Calculated properties

* reaction cyclo[CH(SiCl2)CHCHCHCH]* → (Cp)* + SiCl2* on Sc/Si-terminated ScSi(010) (axes c < a < b): rev-vdW-DF2 (remark: not checked against measurements; the program warned about an electronic state) reaction energy with each species adsorbed separately -1.23 eV
* In2O3(111) (bixbyite, clean surface), Si atom (in C3H9Si; bonded to 3 C, and to O of the surface) of the adsorbed product of the step SiMe3(NMe2) → SiMe3* + NMe2*, coverage 0.56 × 10¹⁴ cm⁻²: r2SCAN ΔSCF on r2SCAN+rVV10 geometries (remark: its lab check passed, but had no case like this; the product may have lower forms) Si 2p3/2 XPS peak position on a binding-energy scale zeroed at the adsorbate-free surface's vacuum level and calibrated with one measured line 105.89 eV
* held-flat layered hexagonal Al0.83Sc0.17N with O on the anion sublattice (6.25% of sites) and compensating vacancies on the cation sublattice (2.08% of sites), zero external stress, random alloy modelled by one Al39Sc8N45O3 SQS: DFT-LDA (remark: the same calculation in HSE06 missed its lab check) calculated E_g (counting any defect levels) 2.4 eV
* AlMe2Cl adsorbed on bare CoSi2(111), ending in a Si-Co-Si trilayer, non-dissociative adsorption, θ = 0.91 nm⁻²: vdW-DF2 (remark: not checked against measurements; at best metastable, as a reacted form is lower in r2SCAN+rVV10) adsorption energy with respect to 1/2 (AlMe2Cl)2(g) 0.13 eV
* amorphous InGaZnO4 with a low mass density of 5.24 g cm⁻³, Zn atom (bonded to 4 O; 3.73 Å from the defect) at interstitial H (charge -1; as a hydroxyl; nearest metals Ga at 2.5 Å, In at 2.6 Å, Zn at 2.8 Å, In at 3.0 Å and In at 3.1 Å): r²SCAN (remark: such values missed their lab check; a learned potential made the glass; metals trap two of the electrons, and in HSE06 such forms are almost never as stable as charge +1) ⁶⁷Zn NMR quadrupolar coupling parameter C_Q 20.3 MHz, asymmetry parameter of the nuclear quadrupole interaction 0.83
* Si(001)-(2×1):H at an in-plane strain of −3.0%, reaction H* + H* → H2(g) (recombinative desorption) at neighbouring atoms of two dimers in one row (Si-H and Si-H), surface cell area 2.22 nm²: rev-vdW-DF2//r2SCAN+rVV10 (remark: not checked against measurements) energy change of reaction, final state = separated products 2.28 eV, surface reaction energy excluding product desorption 2.20 eV, energy needed to release the adsorbed product into the gas phase 0.08 eV
* 4H-SiC, Ge–vacancy complex (Ge_Si–V_C), 4H polytype, charge +2, on the C site with 4 Si at 1.89 Å and the Si site with 4 C at 1.89 to 1.90 Å, atom: C with 3 Si at 1.87 to 1.91 Å and 1 Ge at 1.95 Å, 2.0 Å from the defect: HSE06 ΔSCF on r2SCAN geometries (remark: such values missed their lab check) C 1s core-level shift relative to the same site in the perfect crystal 0.87 eV, C 1s core-level shift with respect to the site-averaged pristine bulk value 0.90 eV
* low quartz (SiO2), Mg_i migration, path: the lowest for long-range travel along one line, charge +2: HSE (remark: not checked against measurements) lowest eigenvalue of the saddle-point elastic dipole tensor relative to the orientation-averaged ground state (positive for lattice expansion) -1.9 eV, middle principal value of the elastic dipole difference between the transition state and the orientational average of the ground state, positive for expansion 1.8 eV, maximum eigenvalue of the elastic dipole difference P_saddle − ⟨P_gs⟩, with ⟨ ⟩ the average over orientations (positive = expansive) 2.7 eV
* tetragonal SrTiO3 in I4/mcm, no. 140, Ti-site Al (Al_Ti), charge 0, spin 1/2, about C1 symmetry, nucleus: Al with 6 O at 1.88 to 1.95 Å, part of the defect, 1.92 Å from the atom with the most spin: PBEsol on HSE06 geometries (remark: this charge is never the stable one; some of the distortion may be the host's own) aluminum-27 nuclear quadrupole coupling eQV_zz/h 2.86 MHz, spin density integrated over the atom's Voronoi cell -0.005 electrons
* amorphous In-Zn-O with In:Zn = 5:1, O atom (bonded to 4 In; 2.86 Å from the defect) at an O vacancy (charge +2; the missing O was bonded to 3 In; nearest metals In at 2.0 Å, In at 2.3 Å, In at 2.7 Å, In at 3.2 Å and In at 3.3 Å): r²SCAN (remark: such values missed their lab check; a learned potential made the glass) electric quadrupole coupling constant C_Q of the O-17 nucleus -1.54 MHz, asymmetry parameter of the nuclear quadrupole interaction 0.36
* TiN(111) + 1 ML O (next-layer N sites) + 1/3 ML H (on O), reaction O-H* + HfCp2Me2 → O-Hf(C5H5)2Me* + CH4 (HfCp2Me2 = bis(cyclopentadienyl)dimethylhafnium), A = 0.93 nm², P = 10 Pa: transition-state theory on r2SCAN+rVV10 (remark: this method missed its lab check on sticking probabilities; a higher saddle may lie on the way) Arrhenius parameter E_a for the rate constant from the adsorbed state at 250 °C 0.69 eV, log10 of the pre-exponential factor for the reaction from the adsorbed state in s⁻¹ at 250 °C 12.9, decadic logarithm of the rate coefficient in s⁻¹ for reaction out of the adsorbed state at 250 °C 6.3, log10 of the reaction probability at 250 °C -3.2
* clean α-Al2O3(0001) surface, Hf atom (in C9H24HfN3; bonded to 3 N, and to 3 O of the surface) of the adsorbed product of the step Hf(NEtMe)4 → Hf(NEtMe)3* + NEtMe*, coverage 0.73 × 10¹⁴ cm⁻²: r2SCAN ΔSCF on r2SCAN+rVV10 geometries (remark: not checked against measurements; the product may have lower forms; less sure for a transition metal in a compound) initial-state part of the Hf 4f7/2 shift (relative to Hf bonded to 4 N in gaseous Hf(NEtMe)4) 2.22 eV
* S dopant at the fcc-Cu Σ17[001](410) STGB, most open Cu substitutional site, solute coverage 1/0.79 nm⁻²: r²SCAN (remark: this method missed its lab check) E_seg relative to a substitutional site in bulk Cu (negative if bound) -0.51 eV
* freestanding (011)-oriented ZrO2 thin film 8 cation layers thick, cut from the ferroelectric orthorhombic Pca2_1 phase, polar c axis, coverage of 4 H2O per 38 Å² on each face: r2SCAN+rVV10 (remark: not checked against measurements) average cation Bader charge in cation layer 7 (counted from the positive polar surface) 2.68 e, average cation Bader charge in cation layer 8 (counted from the positive polar surface) 2.70 e
* gas-phase reaction [In(SH)3]2 → 2 In(SH)3: a collision-limit estimate on ωB97M-V//PBE0-D3(BJ) (remark: not checked against measurements) upper-bound log10 k(p→∞) at 200 °C, with k in s⁻¹ 5.6, upper-bound log10 k(p→∞) at 300 °C, with k in s⁻¹ 7.9, upper-bound log10 k(p→∞) at 400 °C, with k in s⁻¹ 9.5
* gas-phase dissociation SiHMe(OEt)2⁺ → SiH(OEt)2 + CH3⁺: ωB97M-V//ωB97X-D3(BJ) (remark: not checked against measurements) dissociation energy (T = 0 K) 4.45 eV
* amorphous In-Ga-O with In:Ga = 3:1, O atom (bonded to 4 In; 2.99 Å from the defect) at an O vacancy holding two H (charge +2; as one H on metal and a hydroxyl; the missing O was bonded to 2 In and 2 Ga; nearest metals Ga at 2.0 Å, In at 2.2 Å, Ga at 2.2 Å, In at 2.7 Å and Ga at 3.4 Å): r²SCAN (remark: such values missed their lab check; a learned potential made the glass; the sign means little, as η is near 1) electric quadrupole coupling constant C_Q of the O-17 nucleus 1.42 MHz, asymmetry parameter of the nuclear quadrupole interaction 0.92
* the gas-phase dissociative electron attachment e⁻ + ZnF(acac) → ZnF⁻ + acac, acac: acetylacetonato: B2GP-PLYP-D3(BJ)//ωB97X-D3(BJ) (remark: not checked against measurements) thermochemical threshold at 0 K 2.28 eV
* GeAsSe in Pnna, interstitial Ru: HSE (remark: a lower state may be missing; a further charge may be stable; this method missed its lab check) highest stable charge state 2 e
* germanium replacing one host atom in the outermost plane of the platinum (111) surface: RPBE on rescaled rev-vdW-DF2 geometries (remark: the same calculation in rev-vdW-DF2 missed its lab check on pure metals) substitution energy E_sub (Ge on the Pt site, elemental solid reference states) -1.26 eV, energy change on moving the impurity to this site from an equivalent site 4.6 Å below the surface -0.42 eV
* amorphous In-Ga-Zn-O (In:Ga:Zn = 1:3:2), Ga atom (neighbours O at 1.80, 1.87 and 1.90 Å; H at 1.64 Å; nearest metal Ga at 2.98 Å; 1.64 Å from the defect) at an O vacancy holding one H (charge 0; as H on metal; the missing O was bonded to 3 Ga; nearest metals Ga at 1.8 Å, Ga at 1.8 Å, Ga at 2.0 Å, Ga at 3.5 Å and Zn at 3.5 Å): LAK on r2SCAN geometries (remark: not checked against measurements; a learned potential made the glass; it may ionize in a larger cell; the isotropic part lacks core polarization; this form is never the stable one in HSE06) isotropic ⁶⁹Ga hyperfine interaction A_iso 846 MHz, ⁶⁹Ga principal hyperfine coupling (smallest in magnitude) 809 MHz, intermediate-magnitude principal value of the ⁶⁹Ga hyperfine tensor 810 MHz, ⁶⁹Ga hyperfine coupling A_zz (largest-magnitude principal value) 918 MHz
* TiO2 crystallized in the anatase phase, monodomain C2/c phase under -3% (112) epitaxial strain, ideal anatase axes chosen so that a ≤ b, 0 K, lattice vectors fixed: DFT-LDA (remark: the same calculation in r2SCAN+rVV10 missed its lab check) isotropic average of the static dielectric tensor 41.0, static dielectric constant ε_s normal to the film plane 54.2, static k-value in the a direction 48.3, static permittivity in the b direction 48.3, static dielectric tensor component ε_cc 26.5
* the reaction CH3C(CH)CH2* → CH3C(CH)CH* + H* on Al/Ni-terminated NiAl(110): RPBE//rev-vdW-DF2 (remark: not checked against measurements) reaction energy with each species adsorbed separately 0.15 eV
* the reaction Mo(CH2CHCH2)Cp(CO)2* → Mo(cyclo[CCHCHCHCH])(CH2CHCH2)(CO)2* + H* on Mo(110) precovered with 1.7 (Cp) per nm², 1.75 nm² cell: harmonic transition-state theory on RPBE//rev-vdW-DF2 (remark: may be too fast, as any rise to the separated fragments isn't counted) log10 of the reactive sticking probability at 300 °C, assuming no blocking by the layer -5.8
* gas-phase dissociation MgEt(NH2) → MgEt + NH2: B2GP-PLYP-D3(BJ)//ωB97X-D3(BJ) (remark: not checked against measurements) bond dissociation energy at 0 K 3.52 eV
* C10H15N2O8⁻ in aqueous solution, singlet, protonated at amine N ×2 and carboxyl O; ligand, in any protonation state: ethylenediaminetetraacetate: ωB97M-V/SMD//B3LYP-D4 with no outer waters most negative donor-atom IAO charge -0.76 e, most positive IAO partial charge among the hydrogen atoms 0.440 e
* β-Ga2O3(100) slab in vacuum (6 cation layers, bulk space group C2/m), indexed on a 12.2 × 3.0 × 5.8 Å cell, 2×1 cell, with 1 × (O added as a peroxide) on each face per 35 Å² cell: r2SCAN+rVV10 (remark: not checked against measurements) surface stress f along the 6.08 Å cell axis (f > 0 for tension) -1.77 N/m, surface stress in the in-plane direction orthogonal to the 6.08 Å edge of the surface cell (positive values tensile) 0.44 N/m, magnitude of the surface shear stress along the 6.08 Å cell edge 0.72 N/m
* adsorbate-free W(110) against non-crystalline Si3N4 with 4.3 NH2 and 4.3 NH per square nanometre, initial uptake of bis(cyclopentadienyl)dimethylhafnium after the inhibitor bis(dimethylamino)dimethylsilane (100 Pa; a layer with a one-molecule gap in each cell wherever it stays), precursor pressure at the surface 10 Pa: transition-state theory on rev-vdW-DF2//r2SCAN+rVV10 (no better than guessing on published processes) (remark: this method missed its lab check on sticking probabilities; first steps on ideal surfaces, not a film's selectivity; one patch of a glass that a learned potential made; the slab has a lower form; this approach missed its lab check on selectivity; uptake on W(110) is rough) log10 of the relative uptake rate on W(110) versus Si3N4 at 150 °C 9.5
* Al0.75Sc0.25N in the wurtzite structure with 2.08% C and 2.08% O anion substitution, no applied stress, one SQS realization with cell contents Al36Sc12CN46O, uniformly poled (one domain): r2SCAN+rVV10 (remark: not checked against measurements) piezoelectric stress coefficient e33 2.39 C/m2, piezoelectric stress coefficient e31 -0.75 C/m2, piezoelectric stress coefficient e15 -0.26 C/m2, e31,eff of a substrate-clamped thin film -2.01 C/m2
* the gas-phase reaction [La(NHMe)3]2 → 2 La(NHMe)3: CCSD(T)//PBE0-D3(BJ) (remark: not checked against measurements) dissociation enthalpy at 298 K 208.8 kJ mol⁻¹
* bare W(110), ordered monolayer of the phosphonic acid C10H6F17O3P (R-PO(OH)2 → RPO3* + H2, R = 1H,1H,2H,2H-perfluorodecyl): optB88-vdW on rev-vdW-DF2 geometries (remark: not checked against measurements; a small difference, which magnifies errors) incremental reaction energy per added molecule (2.36 → 2.83 nm⁻², negative if exothermic) -4.8 eV, incremental reaction energy per added molecule (2.83 → 3.54 nm⁻², negative if exothermic) -4.8 eV
* SiO2 on 4H-SiC(11-20), Si atom (bonded to 3 O at 1.62 to 1.64 Å and 1 C at 1.80 Å; bonded to the added C; 2.7 Å into the amorphous SiO2 from the interface) at interstitial C (charge -1; spin moment 1 μB; 4.5 Å into the amorphous SiO2 from the interface) in a stack: r2SCAN ΔSCF on HSE06 geometries (remark: atoms' shifts narrowly missed their lab check; one small model of the interface; the mean of any spin-split line; the frozen core made Si's shifts 12% too large in test molecules) XPS binding-energy shift of Si 2p from the same atom's defect-free value -1.74 eV